{"compound": "ThMo6Se2S6", "space_group": "R-3, rhombohedral", "method": "HSE", "calculated electronic band gap [eV]": 1.30}
{"compound": "ScAlBr6", "space_group": "C2, monoclinic", "method": "r2SCAN+rVV10", "calculated electronic band gap [eV]": 3.24}